First-principles data

[PBE+D3(BJ)] Ta2W2Se7Te (P1) (remark: doubtful: it relaxed to a cell whose proportions differ from the given one's by over 8%): N(E) within ~0.4 eV of EF = 0.497 states/eV per atom
[PBE] SnSi5C3Ge3 (P3m1): N(E) within ~0.4 eV of EF = 0.133 states/eV per atom
[PBE] rhombohedral Mo6MnSe8 (No. 148) (remark: doubtful): N(E) within ~0.4 eV of EF = 0.437 states/eV per atom, spin polarization P close to the Fermi level = 14.19 %
[LDA] tetragonal CoNi4Si10 (No. 87), -1% biaxial strain in the (001) plane: N(E) within ~0.4 eV of EF = 0.224 states/eV per atom
[LDA] monoclinic Ge9Sn2Si (No. 8), +1.5% uniaxial strain along [001], other dimensions held: N(E) within ~0.4 eV of EF = 0.059 states/eV per atom, strain energy = 2.117 meV atom⁻¹, uniaxial stress σ (positive in tension) = 1.856 GPa
[PBE] orthorhombic MnFe2Pd2Ni7 (No. 25): N(E) within ~0.4 eV of EF = 0.831 states/eV per atom, spin polarization P close to the Fermi level = -44.49 %, highest spin moment of any atom = 3.491 μB
[rSCAN] orthorhombic ReBiO4 (No. 63): N(E) within ~0.4 eV of EF = 0.230 states/eV per atom
[r²SCAN] monoclinic NiAuIn2 (No. 12): N(E) within ~0.4 eV of EF = 0.395 states/eV per atom
[GFN1-xTB (tight binding)] trigonal NbWS2Se2 (No. 156): N(E) within ~0.4 eV of EF = 0.563 states/eV per atom
[rSCAN] orthorhombic Ca2TaO4 (No. 64): N(E) within ~0.4 eV of EF = 0.353 states/eV per atom
[revPBE] Zr2GeSiSe8 (Pmmm): N(E) within ~0.4 eV of EF = 0.388 states/eV per atom
[PBEsol] rhombohedral BaMo6S8 (No. 148), -0.5% biaxial strain in the (0001) plane: N(E) within ~0.4 eV of EF = 0.540 states/eV per atom, strain energy = 0.323 meV atom⁻¹, mean in-plane stress (negative in compression) = -0.683 GPa
[rev-vdW-DF2] rhombohedral PdBrI (No. 160): N(E) within ~0.4 eV of EF = 1.187 states/eV per atom
[r2SCAN+rVV10] hexagonal Mo3NbS8 (No. 187): N(E) within ~0.4 eV of EF = 0.194 states/eV per atom
[SCAN] monoclinic InLiO (No. 12), at 4 GPa: N(E) within ~0.4 eV of EF = 0.116 states/eV per atom
[PBEsol] orthorhombic Fe4O3F5 (No. 38), -2.25% uniaxial strain along [010] (remark: doubtful): N(E) within ~0.4 eV of EF = 0.395 states/eV per atom, spin polarization P close to the Fermi level = -6.08 %
[LDA] monoclinic Zr4GeBi7 (No. 6): N(E) within ~0.4 eV of EF = 0.394 states/eV per atom
[r²SCAN] hexagonal HfV4C3 (No. 194), at 7.5 GPa: N(E) within ~0.4 eV of EF = 0.629 states/eV per atom
[r²SCAN] Ta3Nb3C2S4 (P-3m1): N(E) within ~0.4 eV of EF = 0.651 states/eV per atom
[LDA] tetragonal HfZr2NbO8 (No. 115) (remark: doubtful): N(E) within ~0.4 eV of EF = 0.254 states/eV per atom
[PBEsol] monoclinic Ta5NbRu6 (No. 12), at 2 GPa: N(E) within ~0.4 eV of EF = 0.849 states/eV per atom
[r²SCAN] monoclinic CoNi7Ge4Si4 (No. 6), +1% biaxial strain in the (010) plane: N(E) within ~0.4 eV of EF = 0.289 states/eV per atom, strain energy = 0.596 meV atom⁻¹, mean in-plane stress (negative in compression) = 0.780 GPa
[TPSS] orthorhombic TiVSi2 (No. 25): N(E) within ~0.4 eV of EF = 0.679 states/eV per atom
[LDA] hexagonal TaNbP2 (No. 174): N(E) within ~0.4 eV of EF = 0.404 states/eV per atom
[PBEsol] cubic HfSn3Se8 (No. 221), at 2 GPa: N(E) within ~0.4 eV of EF = 0.707 states/eV per atom
[PBEsol] rhombohedral Mg4Hg3O7 (No. 166) (remark: doubtful): N(E) within ~0.4 eV of EF = 0.062 states/eV per atom
[LDA (VWN)] trigonal TaVN2 (No. 156), -3% uniaxial strain along [0001]: N(E) within ~0.4 eV of EF = 0.556 states/eV per atom
[r2SCAN+rVV10] trigonal TaSiC2 (No. 156): N(E) within ~0.4 eV of EF = 0.261 states/eV per atom
[PBEsol] CoZn5O6 (P3m1), +2% biaxial strain in the (0001) plane, other dimensions held (remark: doubtful): N(E) within ~0.4 eV of EF = 0.181 states/eV per atom, spin polarization P close to the Fermi level = -85.51 %
[PBE] orthorhombic Y4Al4Ge3Si (No. 38): N(E) within ~0.4 eV of EF = 0.303 states/eV per atom
[PBEsol] monoclinic CuFeS2O8 (No. 12) (remark: doubtful): N(E) within ~0.4 eV of EF = 0.507 states/eV per atom, spin polarization P close to the Fermi level = -44.51 %
[PBEsol] rhombohedral Y2Zn17 (No. 166) (remark: doubtful): N(E) within ~0.4 eV of EF = 0.248 states/eV per atom